Simulation summary

1. amorphous InGaZnO<sub>4</sub> generated with a cooling rate of 270 K/ps, O atom (neighbours Ga at 1.84 Å (which has 3 O), Ga at 1.89 Å (4 O), In at 2.19 Å (5 O); 2.79 Å from the defect) at an O vacancy (charge +1; the missing O was bonded to 1 In, 1 Ga and 2 Zn; nearest metals Ga at 1.8 Å, In at 2.1 Å, Zn at 2.3 Å, Zn at 2.5 Å and In at 3.6 Å): r2SCAN meta-GGA (remark: a learned potential made the glass; this form is never the stable one in HSE06) s-channel spin population in the atom's projector augmented-wave sphere 0.007 electrons, p-electron spin moment of the atom within its PAW sphere 0.043 electrons
2. the gas-phase dissociative ionization e⁻ + HfCp(NMe2)3 → Hf(NMe2)3 + Cp⁺ + 2 e⁻: ωB97M-V//ωB97X-D3(BJ) (remark: not checked against measurements) thermodynamic threshold (T = 0 K) 12.78 eV
3. bare (0001) face of cobalt, inhibitor layer of 3-hexyne (bound by hexyne → C6H9* + ½ H2), A = 1.47 nm², θ = 0.7 molecules nm⁻²: r²SCAN+rVV10 van der Waals surface coverage 0.24, maximum pinhole diameter 8.2 Å, mean height of the topmost atoms of the molecules above the surface 4.5 Å
4. ZrO<sub>2</sub>(-111) (monoclinic, clean surface), surface Zr atom (bonded to 6 O, and to Xe of the adsorbate; 1.2 Å below the adsorbate-free surface's top heavy atom) beside reacted XeF2 (split into Xe (on Zr) and 2 × F (on Zr)), surface concentration Γ = 0.75 nm⁻²: PBEsol ΔSCF on r²SCAN+rVV10 geometries (remark: its lab check passed, but had no case like this; its calibration, in a metal, may not carry over; other products may be lower; less sure for a transition metal in a compound) Zr 3d5/2 binding energy (referenced to the vacuum level of the adsorbate-free surface, calibrated to one measured line) 186.51 eV
5. the reaction Cu(acac)2* → Cu(acac)* + acac* on Cu(111), acac: acetylacetonate: RPBE//rev-vdW-DF2 (remark: this method puts whole depositions too far uphill) reaction energy with each species adsorbed separately -0.53 eV
6. amorphous SiO2 with 4.1 OH per nm², intact adsorbed HfCl4, coverage 0.69 per nm²: r²SCAN on r²SCAN+rVV10 geometries (remark: one small patch, and a learned potential made the glass; the surface is metastable, as it has a lower form) E<sub>vac</sub>(with adsorbate) − E<sub>vac</sub>(without adsorbate) 0.83 eV
7. gas-phase dissociation SnCl3(acac) → SnCl2(acac) + Cl, acac: acetylacetonato: r²SCAN-D4//ωB97X-D3(BJ) (remark: not checked against measurements) energy required to break the bond at T = 0 K 3.43 eV
8. pseudomorphic Ta on Au(100), 3 monolayers: r²SCAN+rVV10 WF 4.87 eV, min. distance, first deposited layer to substrate gold atoms 2.87 Å, first-layer Bader charge per atom 0.50 e, unsigned Hirshfeld spin moment per atom in the outermost layer 0.00 Bohr magnetons, d-band centre of the outermost atomic layer, referenced to the Fermi energy 0.97 eV